DFT results

substitutional F at the O site in an amorphous Al2O3 stack between TaN(001) electrodes, 2.0 Å from the terminating plane of the electrode at interface 1, local bonding 2 Al + 1 Ta, density per area 8.0×10¹³ cm⁻² | DFT-r2SCAN (remark: one site in one model) | number of electrons the electrode gains from the defect, from Bader analysis 0.56 | nearest-neighbour distance of the F atom (F–Al) 1.78 angstrom | Q_Bader(F) -0.91 e
O vacancy in an Ru(0001)/amorphous SiO2/Ru(0001) stack with 1.1 more O per nm², amorphous SiO2 region, 3.8 Å away from the last atomic plane of the electrode at interface 1, bonded to 2×Si, 10.5×10¹³ cm⁻² | DFT-HSE06 (remark: one site in one model; run without spin) | number of electrons the electrode gains from the defect, from Bader analysis -0.03 | minimum Si–Si separation across the vacancy 2.51 angstrom
N_O substitution in the W(110)/amorphous Al2O3/W(110) sandwich containing 6.2 extra O per nm², 1.2 Å from the terminating plane of the electrode at interface 1, local bonding 1 Al + 3 W, density per area 8.8×10¹³ cm⁻² | LAK (remark: one site in one model; unstable Bader basins) | number of electrons the electrode gains from the defect, from Bader analysis -0.32 | Q_Bader(N) -1.81 e
O vacancy in W(110)/m-HfO2(010)/W(110) with Δn_O = +5.6 nm⁻², 1.9 Å from the terminating plane of the electrode at interface 2, local bonding 2 Hf + 1 W, density per area 9.4×10¹³ cm⁻² | DFT-PBEsol (remark: one site in one model) | number of electrons the electrode gains from the defect, from Bader analysis 0.75
Cl at O's lattice site in an m-HfO2(001) stack between TaC(001) electrodes, 2.3 Å from the terminating plane of the electrode at interface 1, local bonding 2 Hf + 1 Ta, density per area 7.5×10¹³ cm⁻² | LAK (remark: one site in one model) | number of electrons the electrode gains from the defect, from Bader analysis 0.50 | Q_Bader(Cl) -0.72 e
C in place of O in a stack of (010) monoclinic ZrO2 between (001) TiN electrodes, 3.1 Å from the electrode's outer plane at interface 1, in the monoclinic ZrO2, at a site bonded to 1 Ti + 2 Zr, 9.2×10¹³ per cm² | LAK (remark: one site in one model; the defect moves or rebonds away from this site) | number of electrons the electrode gains from the defect, from Bader analysis -0.62 | Q_Bader(C) -1.86 e
hydrogen interstitial in an platinum(111)/amorphous SiO2/platinum(111) stack, interface #1, 1.7 Å from the electrode's outermost atomic layer, 9.9×10¹³/cm² | DFT-HSE06 (remark: one site in one model; run without spin) | number of electrons the electrode gains from the defect, from Bader analysis 0.04 | Q_Bader(H) 0.05 e
orthorhombic Hf0.5Zr0.5O2 MIM capacitor with (111)-oriented TiN electrodes, 5.6 added O atoms per nm² and one Zr replaced by Si, 6.3×10¹³ defects/cm² in orthorhombic Hf0.5Zr0.5O2, on a site with 6 O neighbors, 3.2 Å from the electrode's surface plane at interface 2 | DFT-HSE06 (remark: one site in one model; run without spin) | number of electrons the electrode gains from the defect, from Bader analysis 0.01 | Q_Bader(Si) 3.29 e